Simulation summary

crystal; symmetry; case; theory; result
KV3O7; Pmmn; -; r2SCAN+U; "largest atomic moment 0.66 μB; magnetisation 0.00 T; lead of parallel spins over the best other order -9 meV per magnetic atom"
Ca7MgMo8O32; I-4; -; r2SCANh; volume 12.6 Å³ per atom
GeO32Sn15; Fmmm; -; B3LYP; calculated band gap 2.82 eV
UMoC2; Pnma; (110) surface; r2SCAN; surface energy 2.40 J/m²
GaRhTa; P63/mmc; (10-10) facet; r2SCAN; work function 5.15 eV
CdSe3Zn2; Cc; -; G0W0 with spin-orbit coupling; calculated band gap 2.18 eV
L12 PdCu3; Pm-3m; (111) surface; RPA, on RPBE's structures; "adsorption energy of H in the RPA -0.29 eV; adsorption energy of CO in the RPA -0.92 eV; adsorption energy of H less that of CO in the RPA 0.62 eV"
CrZr27Te26; Amm2; -; r2SCAN; "density 7.41 g/cm³; energy above competing phases 61 meV/atom; cohesive energy 4.95 eV/atom; states at Fermi level 0.15 per eV per atom"